Simulation summary

Q: What does harmonic transition-state theory on rev-vdW-DF2 give for the reaction Rh(EtCp)(chd)* → Rh(cyclo[C(CHCH3)CHCHCHCH])(chd)* + H* on Rh(100) (chd: 1,3-cyclohexadiene) (remark: this method missed its lab check on barriers; a bond is so stretched that an adsorbate may be little more than its pieces; an adsorbate's ring lies on the surface, and has nearly left its metal)?
A: The log10 of the backward rate constant in s⁻¹ (300 °C, per site at unit coverages) is -16.7.